DFT results

Task: estimate the MACE-MPA-0 (machine-learned potential) result for La1 Nb2 O8 Sc1 (space group I-4, tetragonal).
Answer: lowest Γ-point phonon frequency excluding acoustic modes (imaginary reported as negative) 89.05 1/cm

Q: What does PET-OMat-S (machine-learned potential) give for Ge1 Si3 (space group P3m1, trigonal) (-2% (10-10) biaxial strain)?
A: The lowest Γ-point phonon frequency excluding acoustic modes (imaginary reported as negative) is 82.69 1/cm.

Q: What does SevenNet-l3i5 (machine-learned potential) give for Ge3 Sn1 (space group P3m1, trigonal)?
A: The lowest Γ-point phonon frequency excluding acoustic modes (imaginary reported as negative) is 37.13 1/cm.

Task: estimate the PET-OMat-S (machine-learned potential) result for Au2 Co1 Cu1 Pd2 (space group Pm, monoclinic).
Answer: lowest Γ-point phonon frequency excluding acoustic modes (imaginary reported as negative) 63.26 1/cm

Task: estimate the r2SCAN result for Cu2 Ni1 (space group Fm-3m, cubic) (lattice parameters set to NiPt2 values).
Answer: lowest Γ-point phonon frequency excluding acoustic modes (imaginary reported as negative) 118.2 1/cm

Q: What does PET-MAD-S 1.6 (machine-learned potential) give for Al3 B3 P1 Sb5 (space group P3m1, trigonal)?
A: The lowest Γ-point phonon frequency excluding acoustic modes (imaginary reported as negative) is 39.16 1/cm.

Q: What does PET-OMAD-S (machine-learned potential) give for Pd3La3TlGa2 (space group P-6)?
A: The lowest Γ-point phonon frequency excluding acoustic modes (imaginary reported as negative) is -33.56 1/cm.

Q: What does WC give for bismuth oxysulfide (space group I4/mmm, tetragonal)?
A: The lowest Γ-point phonon frequency excluding acoustic modes (imaginary reported as negative) is 61.54 1/cm.

Task: estimate the SevenNet-0 (machine-learned potential) result for Bi1 O6 Sn2 Ta1 (space group R-3, rhombohedral).
Answer: lowest Γ-point phonon frequency excluding acoustic modes (imaginary reported as negative) -72.59 1/cm

Q: What does MACE-MPA-0 (machine-learned potential) give for As3 Cu1 Mg4 (space group P-6m2, hexagonal)?
A: The lowest Γ-point phonon frequency excluding acoustic modes (imaginary reported as negative) is -147.9 1/cm.

Q: What does r2SCAN give for Al4 As3 Sb1 (space group P-43m, cubic)?
A: The lowest Γ-point phonon frequency excluding acoustic modes (imaginary reported as negative) is 91.06 1/cm.

Task: estimate the GFN1-xTB (tight binding) result for Ge2 Si2 Sn1 (space group Cm, monoclinic).
Answer: lowest Γ-point phonon frequency excluding acoustic modes (imaginary reported as negative) 36.35 1/cm